DFT-PBEsol run on a single Fe adatom at a B step (with a triangular microfacet) of Zn(0001) (remark: the same calculation in r2SCAN+rVV10 missed its lab check on barriers; the adatom is metastable, as it's lower once it enters or rearranges the surface; it may sink or react before it hops) finished: step-edge diffusion barrier (hopping along the step's foot) = 0.224 eV
r2SCAN+rVV10 run on one Ag adatom at the A step of Ru(0001), the step with a square microfacet (remark: this method missed its lab check on barriers; the program warned about an electronic state; the slab's magnetism may be an artefact) finished: step-edge diffusion barrier (hopping along the step's foot) = 0.295 eV
r2SCAN+rVV10 run on single Zn adatom at a close-packed step on vicinal V(110) (remark: this method missed its lab check on barriers) finished: step-edge diffusion barrier (hopping along the step's foot) = 0.170 eV
DFT-PBEsol run on a single W adatom at a close-packed step of Al(100) (remark: the same calculation in r2SCAN+rVV10 missed its lab check on barriers; the adatom is metastable, as it's lower once it enters or rearranges the surface; it may sink or react before it hops) finished: step-edge diffusion barrier (hopping along the step's foot) = 0.449 eV